Simulation summary

We ran r2SCAN+D3(BJ) on CaNbB₄(112̄0) surface in No. 191 (9.3 Å film) and found that its surface formation energy is 2.91 J m-2.
When the neutral selenium self-interstitial (Seᵢ) in CuGeAsSe in No. 160 (28-atom cell, from the pure elements) is calculated with HSE (remark: doubtful: it includes the strain energy of another functional's geometry), the formation energy E_f is 2.69 eV.
We ran GGA-PBEsol on a neutral indium vacancy defect (Vac_{In}) (next to 1 N) in In₃NP₂ in No. 156 (under +0.8% of biaxial strain in the (0001) plane ({111} on the underlying cubic axes), 24-atom cell) and found that its net spin magnetization integrated over the cell is 1.079 Bohr magnetons.
When a neutral antimony vacancy defect (Vac_{Sb}) (site 2 of 3) in In₄PSb₃ in No. 160 (32-atom cell, from the pure elements) is calculated with r²SCAN, the formation energy E_f is 2.42 eV.
When YMoN₃(1 0 0) surface in No. 40 (7.4 Å film) is calculated with GGA-PBEsol, the ionization potential is 4.50 eV.
We ran r2SCAN+rVV10 on a neutral oxygen vacancy defect (Vac_{O}) (site 1 of 4) in σ-Ni₂P₂O₇ (44-atom cell) (remark: not the ground state) and found that its net spin magnetization integrated over the cell is 16 Bohr magnetons and its highest spin magnetic moment among all atomic sites is 1.734 Bohr magnetons.
When a neutral sulfur vacancy defect (Vac_{S}) (site 5 of 5) in Pt₅S₅Se₄Te in No. 156 (45-atom cell) is calculated with rVV10, the DOS near EF (about ±0.4 eV) is 0.317 states/eV per atom.
When neutral hydrogen in an interstitial position (Hᵢ) in vacancy-ordered double perovskite Rb₂HfCl₆ (36-atom cell, from the pure elements) is calculated with r²SCAN (remark: doubtful: it includes the strain energy of another functional's geometry), the formation energy E_f is 3.00 eV.
We ran GGA-PBEsol on a copper substitutional on platinum (Cu_{Pt}) in CrIrPt₂ in No. 123 (1 in 16) and found that its DOS near EF (about ±0.4 eV) is 0.990 states/eV per atom, its spin polarization ratio near the Fermi energy is 51.44 %, its net spin magnetization integrated over the cell is 17.47 Bohr magnetons and its highest spin magnetic moment among all atomic sites is 2.414 Bohr magnetons.
We ran r²SCAN on In₄AlN₂As₃(112̄0) surface in No. 160 (5.9 Å film) and found that its calculated VBM–CBM gap is 0.59 eV.
When the (100) surface of Cd2Zn3S3Se2 in Imm2 (4.0 Å film) is calculated with HSE, the average nearest-neighbor distance ⟨dNN⟩ is 2.341 Å, the vertical distance between the film's topmost and bottommost nuclei is 3.036 Å and the shortest interatomic distance is 2.251 Å.
We ran HSE12 on YCuO₃(1 0 0) surface in No. 62 (12.4 Å film) and found that its electron affinity is 4.93 eV.
We ran HSE on a neutral calcium vacancy defect (Vac_{Ca}) in Ca₂NbN₃ in No. 36 (36-atom cell) and found that its calculated largest gap near EF is 2.479 eV, its calculated energy gap between occupied and unoccupied states is 0.217 eV, its net spin magnetization integrated over the cell is 2 Bohr magnetons and its highest spin magnetic moment among all atomic sites is 0.593 Bohr magnetons.
When CsUCuSe₃ in No. 63 is calculated with LDA, the DOS near EF (about ±0.4 eV) is 1.099 states/eV per atom, the spin polarization ratio near the Fermi energy is 97.72 % and the highest spin magnetic moment among all atomic sites is 1.860 Bohr magnetons.
When a neutral Na vacancy in CsNaSe in P4/nmm (24-atom cell, from the pure elements) is calculated with SevenNet-l3i5+D3(BJ) (machine-learned potential), the formation energy E_f is 2.15 eV.
When the (110) surface of Rh3PtAl4 in P4/mmm (6.2 Å film) is calculated with r2SCAN+SOC, the DOS near EF (about ±0.2 eV) is 0.490 states/eV per atom.